DFT results

NiAs-type NiTe(10-10) (space group #194), 6.9 Å thin film
functional: DFT (PBEsol)
surface energy: 0.57 J/m2

SiHfO4(100) (space group #125), 10.1 Å thin film
functional: SevenNet-l3i5 (machine-learned potential)
surface energy: 0.76 J/m2

In4AlP2As3 (space group I-4m2), (100) surface, 8.4 Å film
functional: vdW-DF-cx
remark: doubtful: it includes the strain energy of another functional's geometry
surface energy: 0.72 J/m2

GaAlNAs(11-20) (space group #160), 3.5 Å thin film
functional: PET-OMat-S (machine-learned potential)
surface energy: 0.13 J/m2

Ca3NAs(001) (space group #62), 6.6 Å thin film
functional: DFT (PBEsol)
surface energy: 0.83 J/m2

yttrium copper arsenide YCuAs2 (space group #129), (100)-oriented surface, 7.7 Å thin film
functional: DFT (PBEsol)
surface energy: 1.27 J/m2

ordered Al0.75In0.25P0.5Sb0.5(010) (space group #8), 10.6 Å thin film
functional: DFT (PBE)
surface energy: 0.55 J/m2

magnesium sulfide MgS (space group #186), (10-10)-oriented surface, 10.4 Å thin film
functional: DFT (PBEsol)
surface energy: 0.70 J/m2

δ-WN (space group P-6m2), (11-20) surface, 8.5 Å film
functional: DFT (PBEsol)
surface energy: 2.03 J/m2

SnGe2O6(001) (space group #15), 7.9 Å thin film
functional: DFT (PBEsol)
surface energy: 1.37 J/m2

PdNiGeSi(001) (space group #4), 11.1 Å thin film
functional: DFT (PBEsol)
surface energy: 1.14 J/m2

tungsten molybdenum nitride WMoN (space group #160), (11-20)-oriented surface, 7.2 Å thin film
functional: DFT (PBEsol)
surface energy: 3.20 J/m2

ordered Cd0.5Zn0.5Se0.75Te0.25(010) (space group #8), 8.4 Å thin film
functional: PET-OMAD-S (machine-learned potential)
surface energy: 0.24 J/m2

ordered Sc0.5In0.5N(11-20) (space group #166), 8.2 Å thin film
functional: DFT (PBE)
surface energy: 1.98 J/m2

scandium cobalt telluride ScCoTe (space group #216), (110)-oriented surface, 6.3 Å thin film
functional: DFT (PBEsol)
surface energy: 1.39 J/m2

Al2GaP2As(010) (space group #44), 11.7 Å thin film
functional: PET-OMAD-S (machine-learned potential)
surface energy: 1.02 J/m2

TiNbO4 (space group P-421m), (100) surface, 4.7 Å film
functional: MACE-MPA-0 (machine-learned potential)
surface energy: 0.77 J/m2

Co-Cu-Al compound CoCuAl (space group #216), (110)-oriented surface, 5.9 Å thin film
functional: DFT (PBEsol)
remark: doubtful: it includes the strain energy of another functional's geometry
surface energy: 1.72 J/m2

In2Al2N3P(010) (space group #8), 8.8 Å thin film
functional: MACE-MPA-0+D3(BJ) (machine-learned potential)
surface energy: 1.32 J/m2

Ga4AlAs5 (space group Imm2), (100) surface, 4.0 Å film
functional: PET-OMat-S (machine-learned potential)
surface energy: 0.47 J/m2

monoclinic Ga2O3(100), 17.9 Å thin film
functional: PBEsol+D3(BJ)
remark: doubtful: it includes the strain energy of another functional's geometry
surface energy: 1.01 J/m2

LiFeSSe(11-20) (space group #156), 3.5 Å thin film
functional: DFT (r2SCAN)
remark: doubtful
surface energy: 0.14 J/m2

TaSi3C2Ge2 (space group P3m1), (11-20) surface, 6.7 Å film
functional: MACE-MPA-0 (machine-learned potential)
surface energy: 0.92 J/m2

w-AlN(11-20), 7.8 Å thin film
functional: DFT (LDA)
remark: doubtful: it includes the strain energy of another functional's geometry
surface energy: 2.54 J/m2

zinc carbide Zn2C (space group #136), (001)-oriented surface, 4.9 Å thin film
functional: optB86b-vdW
remark: doubtful: it includes the strain energy of another functional's geometry
surface energy: 1.77 J/m2

TiHfCN(11-20) (space group #160), 4.7 Å thin film
functional: DFT (PBE)
remark: doubtful: it includes the strain energy of another functional's geometry
surface energy: 3.29 J/m2

rock-salt LiF(001), 17.6 Å thin film
functional: MS2
remark: doubtful: it includes the strain energy of another functional's geometry
surface energy: 0.32 J/m2
expt.: LiF (Fm-3m): surface energy 0.34 J/m² (experimental)

Al3PAsSb(010) (space group #44), 4.1 Å thin film
functional: PBE+D3(BJ)
remark: doubtful: it includes the strain energy of another functional's geometry
surface energy: 0.77 J/m2

La2IrAgSb2 (space group R3m), (11-20) surface, 9.5 Å film
functional: DFT (PBEsol)
remark: doubtful: it includes the strain energy of another functional's geometry
surface energy: 0.97 J/m2

tiemannite (HgSe), (110)-oriented surface, 6.6 Å thin film
functional: RPBE
remark: doubtful: it includes the strain energy of another functional's geometry
surface energy: 0.13 J/m2

BN(110) (space group #216), 7.7 Å thin film
functional: DFT (PBEsol)
remark: doubtful: it includes the strain energy of another functional's geometry
surface energy: 3.13 J/m2

LiAg3 (space group I4/mmm), (100) surface, 7.9 Å film
functional: MACE-MPA-0 (machine-learned potential)
surface energy: 0.74 J/m2